Calculated properties

| Formula | Space group | Case | experiment | Functional | Calculated E_gap [eV] |
|---|---|---|---|---|---|
| Pd3PtSi4 | No. 6 | - | - | PW91 | 0.00 |
| HfAl2CaO6 | No. 155 | - | - | LDA | 3.87 |
| beta-Si3N4 | - | -0.8% (11-20) biaxial strain | unstrained Si3N4 (γ, spinel, Fd-3m): band gap = 5.05 eV (direct) | PBEsol | 4.34 |
| HfO2 | No. 137 | - | HfO2 (amorphous): band gap = 5.7 eV (electron energy loss spectroscopy) | HSE06@PBE | 6.47 |
| Nb4BPSe2 | No. 164 | - | - | PBE | 0.00 |
| NbAlO4 | No. 65 | +1% uniaxial strain parallel to [001] | - | r²SCAN | 1.69 |
| GeSi2O6 | C2 | - | - | rSCAN | 5.22 |
| ordered VS0.5Se1.5 | No. 156 | +1% (0001) biaxial strain | - | LDA | 0.00 |